Simulation summary

## ZrHfO₄ in #4, gold substituting for hafnium, chemically ordered alloy, growth conditions giving the lowest formation energy, Δμ(Au) = 0 eV, Δμ(Hf) = -9.21 eV with respect to elemental Au and Hf
r2SCAN with HSE06 band edges results
remark: not checked against measurements
defect formation energy ΔH_D,q (q = +1, E_F = E_V): 2.10 eV
defect formation energy ΔH_D,q (q = 0, E_F = E_V): 3.46 eV
defect formation energy ΔH_D,q (q = -1, E_F = E_V): 5.11 eV
defect formation energy ΔH_D,q (q = -2, E_F = E_V): 8.12 eV
defect formation energy ΔH_D,q (q = -3, E_F = E_V): 11.39 eV
formation energy with the Fermi level at midgap: 2.25 eV

## amorphous SiO₂ with an OH coverage of 4.1 nm⁻², etch step (*O)2SiF(OH) + HCl(g) → (*O)2SiClF + H2O(g) (HCl replacing OH), initial bond lengths at one Si site: Si–F 1.59 Å, Si–O 1.59, 1.61, 1.63 Å, cell area 1.45 nm²
transition-state theory on ωB97M-V//r2SCAN+rVV10 results
remark: r2SCAN+rVV10 missed its lab check on barriers; one patch of a glass that a learned potential made; one site of one small amorphous model; the reference surface relaxed to a lower form; the surface is metastable, as it has a lower form
log10(k/s⁻¹) from the adsorbed state at 25 °C: -3.9
log10(k/s⁻¹) from the adsorbed state at 250 °C: 2.9

## ZrSiO₄ in #141, phosphorus substituting for silicon paired with hydrogen in an interstitial position, charge -2, atom: O with 1 P at 1.81 Å and 2 Zr at 2.05 Å, 1.8 Å from the defect
HSE06 ΔSCF on r2SCAN geometries results
remark: such values missed their lab check
O 1s binding energy shift with respect to the pristine bulk: -1.72 eV

## bare InP(110) surface, band of the symmetric Mo-O stretch of O bonded to In and Mo (one mode per cell) at the reacting site after the step MoO2Cl2 → MoO2Cl* + Cl*, cell covering 1.5 square nanometres
rev-vdW-DF2 results
remark: the product may have lower forms
harmonic vibrational frequency: 877 1/cm

## oxidative attack of H₂O₂ together with HCl on the Si–Si bond of the silicon model cluster SiH(SiH₃)F-SiH₃ in water, 1 mol dm⁻³ preassociated etchant, 3 further water molecules treated explicitly, oxidation in more than one elementary step
ωB97M-V/SMD//B3LYP-D4 results
remark: this method missed its lab check
relative electronic energy of the pre-reactive complex (separated reactants set to zero): -39.9 kJ/mol
electronic energy ΔE of transition state 1 (hydrogen transfer and Si–O bond formation) referenced to the free reactants: 14.1 kJ/mol
electronic energy change on forming the intermediate adduct from the isolated reactants: 13.6 kJ/mol
electronic energy of the second transition state relative to the separated reactants (2 Si-O bonds form, Si-Si breaks, O-O breaks and H transfer): 41.7 kJ/mol
electronic energy of the post-reaction complex with respect to the separated reactants: -574.2 kJ/mol

## α-Al₂O₃ in #167, niobium substituting for aluminum, charge -1, spin 3/2, about C3 symmetry, nucleus: Al with 6 O at 1.79 to 2.01 Å, 3.24 Å from the atom with the most spin, mean of 3 alike
DD-PBE0 on HSE06 geometries results
quadrupole coupling constant C_Q(²⁷Al): -5.38 MHz
integrated spin magnetization in the atom's Voronoi volume: 0.006 electrons

## substitutional Ta on a top-layer Si site of the Mo/Si-terminated tetragonal MoSi₂(110) surface
r2SCAN+rVV10 on rescaled rev-vdW-DF2 geometries results
remark: the same calculation in rev-vdW-DF2 missed its lab check on pure metals
energy to replace one silicon atom with tantalum using the elemental solids as reservoirs: 0.50 eV
seg. energy (ref. like site at depth 4.5 Å, negative favors this site): -1.77 eV

## AlN, selenium substituting for nitrogen, M_tot = 0 μ_B at q = +1, M_tot = 1 μ_B at q = 0
r2SCAN results
remark: this method missed its lab check
(0/+) defect level above the top of the valence band: 4.56 eV
(0/+) defect level below the bottom of the conduction band: 0.34 eV

## F-43m GaAs host with phosphorus incorporated at 3.12% of the arsenic lattice positions (6.9×10²⁰ cm⁻³), periodically repeated neutral dopants, lattice constants fixed at the undoped r2SCAN values, no SOC
r2SCAN results
remark: not checked against measurements
electron–dopant scattering potential (rms matrix element × cell volume) for states 0.96 Å⁻¹ apart and 0.42 eV from the band edge: 12 eV Å³

## MoN in #62, vacancy-assisted potassium migration, on the Mo site, paired with a V_Mo, axes b < c < a
r2SCAN results
remark: a structure wasn't relaxed in its final electronic state
QTAIM (Bader) net atomic charge of K at the saddle point: 0.66 e
μ(K) at the transition state: 0.02 μ_B
V_rel (saddle point): 7.0 Å^3
closest K-N contact in the saddle-point configuration: 2.31 Å
closest K-Mo contact in the saddle-point configuration: 2.60 Å

## rutile GeO₂ (P42/mnm) containing 7.5×10²⁰ cm⁻³ substitutional F on O sites (1.04% site fraction), periodically repeated neutral dopants, lattice constants fixed at the undoped r2SCAN values, no SOC
TASK on r2SCAN geometries results
remark: not checked against measurements
E_F − E_C (rigid-band approximation, undoped host at the same electron concentration): 0.834 eV
N(E_F) of the undoped host with rigid bands filled to the same electron concentration: 1.6e+21 per eV per cm³

## Sc(MeCp)3 adsorbed on Al/Sc-terminated Al3Sc(111) precovered with 15.3 Al per nm², 2.03 nm² of surface per periodic cell
rev-vdW-DF2 results
remark: the surface itself rearranges
q_Bader(ads): -0.13 e
work function shift upon adsorption: -1.06 eV
maximum harmonic vibrational wavenumber of the adsorbate: 3160 1/cm